DFT results

Formula, Symmetry, Functional, Remark, E_f [eV/atom]
TbSH, P4/nmm, PBEsol, -, -1.53
Ba2GaSn, Amm2, PBEsol, -, -0.58
Y3PdCu2, "P4/mmm, #123", HSE06, -, -0.51
ScGaWO6, "P-31c, #163", r2SCAN+D3(BJ)-ATM, -, -2.60
TiSiC2, P63mc, PBEsol, -, -0.12
Sn4SiGe3, "Pmm2, #25", SOGGA, -, 0.09
Cd2SnPbBi4, I-4, PET-OMAD-S (machine-learned potential), -, 0.15
MoWO4Cl4, Pm, rVV10, -, -1.71
Al4AsBi3, R3m, SevenNet-l3i5 (machine-learned potential), -, -0.02
Ti2PdIn, "P4/mmm, #123", SevenNet-l3i5 (machine-learned potential), -, -0.33
AgCdAsO4, "I-4, #82", HSE06, -, -1.05
LaFe2Si, "R-3m, #166", r²SCAN, -, -0.25
Nb4InGa, C2/m, PBEsol, -, -0.09
Mg2CdSe2Te, "Cmc21, #36", HSE06, -, -1.10
YSc6GaN8, "Cmmm, #65", HSE06, -, -1.76
VRu3O8, Immm, vdW-DF, doubtful: it includes the strain energy of another functional's geometry, -1.53
KInH2, "Cmcm, #63", HSE06, -, -0.17
ZrTe2S, "P21/m, #11", rVV10, -, -0.87
Sr3In2O6, "I4/mmm, #139", HSE06, -, -2.25
SrLaPt2As2, P-3m1, PET-OMat-S (machine-learned potential), -, -1.17
ZrReSn2S8, "C2/m, #12", r²SCAN, -, -0.73
Ba3SeO6, "R-3, #148", r2SCAN+rVV10, -, -2.31
MoSi2C3, "P3m1, #156", OFR2, -, 0.07
CdIn2SiO6, "R-3, #148", PBEsol, -, -1.77